Simulation summary

- Al4ZnAg8 (No. 12): DFT-r2SCAN bulk resistivity times mean free path along the axis where the product is largest 12.6 ×10⁻¹⁶ Ω m²
- Li2CsI3 (No. 115): r2SCAN + spin-orbit coupling magnitude of the valence-band spin splitting 20 meV, valence-band spin-splitting coefficient α 0.23 eV Å, conduction band spin-splitting energy 0.00 meV
- ZnIr3Sr2Ge4 (No. 115): DFT-r2SCAN average volume per atom 19.1 Å^3/atom
- CsRb2SbCl6 (R3): r2SCAN shifted to the HSE06 gap + spin-orbit coupling ordinary-ray index of refraction at a wavelength of 589 nm 1.79, refractive index along the c axis at 589 nm 1.77
- InNaAs (No. 12): r2SCAN+rVV10 nearest-neighbour In–As distance 2.69 Å, nearest-neighbour Na–As distance 2.96 Å
- PdLi2Rb3F9 (No. 164): DFT-r2SCAN nearest-neighbour Li–F distance 1.83 Å, nearest-neighbour Pd–F distance 1.92 Å, nearest-neighbour Rb–F distance 2.90 Å
- WLa3O7 (No. 11): r2SCAN+U net magnetization 0.00 Bohr magnetons per atom
- La3Ba5Te8 (No. 166): r2SCAN+rVV10 absorptive part of the interband relative permittivity at 0.5 eV 3.1, absorptive part of the interband relative permittivity at 0.75 eV 1.2, absorptive part of the interband relative permittivity at 1 eV 0.81, absorptive part of the interband relative permittivity at 1.25 eV 1.8, absorptive part of the interband relative permittivity at 1.5 eV 1.4, absorptive part of the interband relative permittivity at 2 eV 0.65
- Nb5Rh6Sn (Cmmm): DFT-r2SCAN DOS(E_F) 0.78 per eV per atom
- α-HfSb2: DFT-r2SCAN free-carrier plasma energy without interband screening 1.61 eV, smallest principal Drude plasma energy ħω_p 1.22 eV, lowest plasmon energy 17.20 eV, solar absorptivity of the opaque material 45 %, fraction of daylight transmitted by a 10-nm-thick film 19 %, hyperbolic spectral bandwidth Δ(ħω) 0.00 eV
- IrRb2Cl4F2 (No. 12): r2SCAN+rVV10 shifted to the HSE06 gap long-wavelength index of refraction 1.81, high-frequency dielectric constant 3.28, real part of the complex refractive index at 589 nm 1.63, long-wavelength birefringence 0.136, birefringence (λ = 589 nm) 0.371, direct optical absorption onset E_onset at 1 μm⁻¹ 1.79 eV
- AgK6Br5 (No. 12): r2SCAN+rVV10 effective hole mass 2° away from the [101] direction 6.5 m0, effective hole mass 2° away from the [10−1] direction 10 m0, hole effective mass along the b axis 11 m0